First-principles data

At the r2SCAN on HSE06 geometries level, Mn on Si's site in 4H-SiC [P63mc] (4H polytype, charge 0, spin 3/2, on the hexagonal site of Si, about C3v symmetry, nucleus: C with 4 Si at 1.87 to 1.89 Å, 4.76 Å from the atom with the most spin, mean of 3 alike) (remark: may be spin-contaminated; in a test radical the isotropic part was over 25% off the all-electron value) shows an isotropic ¹³C hyperfine coupling a of 2.24 MHz and an axial ¹³C hyperfine coupling b (A∥ = a + 2b) of 0.35 MHz.
According to HSE06, substitutional Cl (Cl_C) in diamond (carbon) (charge +1, spin 1, about C2v symmetry, nucleus: C with 4 C at 1.53 to 1.56 Å, 2.55 Å from the atom with the most spin, mean of 2 alike) has an isotropic ¹³C hyperfine coupling a of 7.59 MHz, an axial ¹³C hyperfine coupling b (A∥ = a + 2b) of -0.48 MHz, a net spin on the atom (in its Voronoi cell) of 0.015 electrons, a net s spin on the atom (in its PAW sphere) of 0.002 electrons and a net p spin on the atom (in its PAW sphere) of 0.009 electrons.